{"compound": "gaseous SnHEt", "system": "name: ethylhydridotin", "method": "binary-encounter-Bethe (BEB) theory on G0W0 levels//ωB97X-D3(BJ)", "remark": "not checked against measurements", "electron-impact TICS at 70 eV [Å²]": 11.5, "electron-impact TICS at 100 eV [Å²]": 10.6, "electron-impact TICS at 200 eV [Å²]": 7.92, "electron-impact TICS at 500 eV [Å²]": 4.42, "electron-impact TICS at 1000 eV [Å²]": 2.63}
{"compound": "gaseous TiOI2", "system": "name: diiodooxotitanium", "method": "binary-encounter-Bethe (BEB) theory on G0W0 levels//ωB97X-D3(BJ)", "remark": "not checked against measurements", "electron-impact TICS at 70 eV [Å²]": 15.5, "electron-impact TICS at 100 eV [Å²]": 14.5, "electron-impact TICS at 200 eV [Å²]": 11.0, "electron-impact TICS at 500 eV [Å²]": 6.31, "electron-impact TICS at 1000 eV [Å²]": 3.79}
{"compound": "gaseous SiHBrI", "system": "name: bromoiodosilyl radical", "method": "binary-encounter-Bethe (BEB) theory on G0W0 levels//ωB97X-D3(BJ)", "remark": "not checked against measurements", "electron-impact TICS at 70 eV [Å²]": 13.5, "electron-impact TICS at 100 eV [Å²]": 12.3, "electron-impact TICS at 200 eV [Å²]": 8.92, "electron-impact TICS at 500 eV [Å²]": 4.88, "electron-impact TICS at 1000 eV [Å²]": 2.87}
{"compound": "gaseous ZnMe(hmds)", "system": "name: (bis(trimethylsilyl)amido)(methyl)zinc", "method": "binary-encounter-Bethe (BEB) theory on G0W0 levels//ωB97X-D3(BJ)", "remark": "not checked against measurements", "electron-impact TICS at 70 eV [Å²]": 34.2, "electron-impact TICS at 100 eV [Å²]": 33.1, "electron-impact TICS at 200 eV [Å²]": 26.4, "electron-impact TICS at 500 eV [Å²]": 15.7, "electron-impact TICS at 1000 eV [Å²]": 9.59}
{"compound": "gaseous MoH2Cl", "system": "name: chlorodihydridomolybdenum", "method": "binary-encounter-Bethe (BEB) theory on G0W0 levels//ωB97X-D3(BJ)", "remark": "not checked against measurements", "electron-impact TICS at 70 eV [Å²]": 10.3, "electron-impact TICS at 100 eV [Å²]": 9.82, "electron-impact TICS at 200 eV [Å²]": 7.59, "electron-impact TICS at 500 eV [Å²]": 4.38, "electron-impact TICS at 1000 eV [Å²]": 2.63}
{"compound": "gaseous SbCl3(PMe3)", "system": "name: trichloro(trimethylphosphine)antimony", "method": "binary-encounter-Bethe (BEB) theory on G0W0 levels//ωB97X-D3(BJ)", "remark": "not checked against measurements", "electron-impact TICS at 70 eV [Å²]": 28.8, "electron-impact TICS at 100 eV [Å²]": 27.2, "electron-impact TICS at 200 eV [Å²]": 20.6, "electron-impact TICS at 500 eV [Å²]": 11.7, "electron-impact TICS at 1000 eV [Å²]": 6.95}
{"compound": "gaseous MgCl(NHtBu)", "system": "name: (tert-butylamido)chloromagnesium", "method": "binary-encounter-Bethe (BEB) theory on G0W0 levels//ωB97X-D3(BJ)", "remark": "not checked against measurements", "electron-impact TICS at 70 eV [Å²]": 20.4, "electron-impact TICS at 100 eV [Å²]": 19.6, "electron-impact TICS at 200 eV [Å²]": 15.2, "electron-impact TICS at 500 eV [Å²]": 8.76, "electron-impact TICS at 1000 eV [Å²]": 5.26}
{"compound": "gaseous SeMe(tBu)", "system": "name: (tert-butyl)(methyl)selenium", "method": "binary-encounter-Bethe (BEB) theory on Hartree-Fock orbitals with an ωB97M-V threshold", "remark": "not checked against measurements", "electron-impact TICS at 70 eV [Å²]": 17.9, "electron-impact TICS at 100 eV [Å²]": 17.2, "electron-impact TICS at 200 eV [Å²]": 13.3, "electron-impact TICS at 500 eV [Å²]": 7.66, "electron-impact TICS at 1000 eV [Å²]": 4.61}
{"compound": "gaseous Pd(PF3)", "system": "name: (trifluorophosphine)palladium", "method": "binary-encounter-Bethe (BEB) theory on G0W0 levels//ωB97X-D3(BJ)", "remark": "not checked against measurements", "electron-impact TICS at 70 eV [Å²]": 12.9, "electron-impact TICS at 100 eV [Å²]": 13.2, "electron-impact TICS at 200 eV [Å²]": 11.4, "electron-impact TICS at 500 eV [Å²]": 7.25, "electron-impact TICS at 1000 eV [Å²]": 4.54}
{"compound": "gaseous WSF", "system": "name: fluorosulfidotungsten", "method": "binary-encounter-Bethe (BEB) theory on G0W0 levels//ωB97X-D3(BJ)", "remark": "not checked against measurements", "electron-impact TICS at 70 eV [Å²]": 10.5, "electron-impact TICS at 100 eV [Å²]": 10.1, "electron-impact TICS at 200 eV [Å²]": 8.00, "electron-impact TICS at 500 eV [Å²]": 4.73, "electron-impact TICS at 1000 eV [Å²]": 2.88}
{"compound": "gaseous Si(NMe2)3(OMe)", "system": "name: tris(dimethylamino)(methoxy)silane", "method": "binary-encounter-Bethe (BEB) theory on G0W0 levels//ωB97X-D3(BJ)", "remark": "not checked against measurements", "electron-impact TICS at 70 eV [Å²]": 33.9, "electron-impact TICS at 100 eV [Å²]": 33.0, "electron-impact TICS at 200 eV [Å²]": 26.2, "electron-impact TICS at 500 eV [Å²]": 15.4, "electron-impact TICS at 1000 eV [Å²]": 9.32}
{"compound": "gaseous Rh(CO)2", "system": "name: dicarbonylrhodium", "method": "binary-encounter-Bethe (BEB) theory on G0W0 levels//ωB97X-D3(BJ)", "remark": "not checked against measurements", "electron-impact TICS at 70 eV [Å²]": 13.0, "electron-impact TICS at 100 eV [Å²]": 13.0, "electron-impact TICS at 200 eV [Å²]": 10.8, "electron-impact TICS at 500 eV [Å²]": 6.67, "electron-impact TICS at 1000 eV [Å²]": 4.12}